First-principles data

HISS gives B on Si's site with added H near the interface of SiO2 on Si(001) (3.7 Å into the Si from interface 1) (remark: one site in one model; shallow levels aren't counted) a stable charge state throughout the Si band gap of 0.00 e. HISS gives P≡Si3 in place of •Si≡Si3 near the (001) Si/Al2O3 interface (0.9 Å beneath the top (001) surface of Si in contact with Al2O3, interface 1) (remark: one site in one model; shallow levels aren't counted) a stable charge state throughout the Si band gap of 0.00 e. r2SCAN predicts that V_Si near the HfO2/Si(001) interface (0.3 Å into the Si from interface 1, the upper (001) face of Si against HfO2, at a site bonded to 2 O + 2 Si) (remark: one site in one model; shallow levels aren't counted; includes a wider rearrangement of the stack) has a stable charge state throughout the Si band gap of 0.00 e. HSE06 gives a Si dangling bond (backed by three Si, a model of the Pb1 centre) with added Cl near the interface of Si(001)/Si4O5N2 interface (1.1 angstroms inside the silicon from interface 2) (remark: one site in one model; shallow levels aren't counted; a lower structure may be missing) a stable charge state throughout the Si band gap of 0.00 e. HSE06 predicts that a Si dangling bond (backed by two Si and one O) with added F near the interface of La-doped HfO2/SiO2 on Si(001) (0.4 Å into the Si from interface 4, the lower (001) face of Si against SiO2) (remark: one site in one model; shallow levels aren't counted; a lower structure may be missing) has a stable charge state throughout the Si band gap of 0.00 e. r2SCAN predicts that a trivalent silicon center (three Si-Si back bonds) plus added fluorine near the (001) Si/Si2N2O boundary (1.0 angstroms inside the silicon from interface 2) (remark: one site in one model; shallow levels aren't counted; a lower structure may be missing) has a stable charge state throughout the Si band gap of 0.00 e.